* BaHfTe<sub>3</sub> (space group #62): r2SCANh theoretical bandgap energy 0.50 eV
* Sc2RuGe (space group F-43m): DFT-HSE06 theoretical bandgap energy 0.54 eV
* A-type Nd<sub>2</sub>O<sub>3</sub>: DFT-HSE06 (remark: 4f levels left out) theoretical bandgap energy 5.26 eV [expt.: band gap = 4.6 eV]
* Ca<sub>6</sub>Sn<sub>2</sub>NF (space group #225): DFT-r2SCAN theoretical bandgap energy 0.38 eV
* InGeSbTe<sub>4</sub> (space group #62): DFT-HSE06 theoretical bandgap energy 0.31 eV
* Sr<sub>9</sub>Y<sub>2</sub>O<sub>12</sub> (space group #164): DD-r2SCANH with spin-orbit coupling theoretical bandgap energy 6.05 eV
* Mo<sub>2</sub>AsTe<sub>4</sub> (space group #166): DFT-HSE06 theoretical bandgap energy 0.91 eV
* Sr<sub>5</sub>Se<sub>14</sub> (space group #81): DFT-HSE06 theoretical bandgap energy 1.54 eV
* Hf<sub>2</sub>TiS<sub>6</sub> (space group #12): an optimally tuned hybrid with spin-orbit coupling theoretical bandgap energy 1.29 eV
* ZnMo3Te2Se2 (space group P1): r2SCANh theoretical bandgap energy 1.32 eV
* DyGaO<sub>3</sub> (space group #160): DFT-HSE06 (remark: 4f levels left out) theoretical bandgap energy 4.55 eV
* ZnPdO<sub>3</sub> (space group #12): DFT-HSE06 theoretical bandgap energy 1.76 eV
* MgBeSiS<sub>4</sub> (space group #82): DFT-HSE06 theoretical bandgap energy 4.26 eV
* ordered Hf<sub>0.875</sub>Ti<sub>0.125</sub>O<sub>2</sub> (space group #2): DFT-HSE06 theoretical bandgap energy 4.67 eV
* PbZrMoO<sub>6</sub> (space group #160): DFT-r2SCAN theoretical bandgap energy 2.25 eV
* Pt<sub>2</sub>TaO<sub>6</sub> (space group #136): DFT-r2SCAN theoretical bandgap energy 0.00 eV
* Mn3TaO8 (space group P1): DFT-HSE06 theoretical bandgap energy 2.15 eV
* MoO(SO<sub>4</sub>) (space group #85): r2SCAN+U theoretical bandgap energy 1.69 eV
* KGaS<sub>2</sub> (space group #15): r2SCAN+rVV10 theoretical bandgap energy 3.26 eV
* HfTi<sub>2</sub>O<sub>6</sub> (space group #136): DFT-r2SCAN theoretical bandgap energy 2.54 eV
* AgCdSCl (space group #123): r2SCANh theoretical bandgap energy 0.16 eV
* BeTe (space group F-43m): DD-r2SCANH with spin-orbit coupling theoretical bandgap energy 2.72 eV [expt.: band gap = 2.8 eV (indirect)]
* GeSbPSe (space group #160): DFT-HSE06 theoretical bandgap energy 0.00 eV
* Ti4GeN3 (space group P63/mmc): DFT-HSE06 theoretical bandgap energy 0.00 eV
* MgBr<sub>2</sub> (space group #136): DFT-HSE06 theoretical bandgap energy 4.41 eV [expt.: MgBr2 (P-3m1): band gap = 8.2 eV]
* Cs<sub>3</sub>VO<sub>4</sub> (space group #62): DFT-HSE06 theoretical bandgap energy 5.24 eV
* Sr8Be2GeSi5O16(BO3)4 (space group P2): DFT-r2SCAN theoretical bandgap energy 5.15 eV
* LiTaO2 (space group P63/mmc): DFT-HSE06 theoretical bandgap energy 2.71 eV
* Pb<sub>5</sub>Ti<sub>6</sub>SnO<sub>18</sub> (space group #99): DFT-HSE06 theoretical bandgap energy 2.30 eV
* Th<sub>2</sub>S<sub>3</sub> (space group #62): DFT-r2SCAN theoretical bandgap energy 0.00 eV
* VRuIr<sub>6</sub> (space group #221): DFT-r2SCAN theoretical bandgap energy 0.00 eV
* NaCd<sub>13</sub> (space group #226): DFT-r2SCAN theoretical bandgap energy 0.00 eV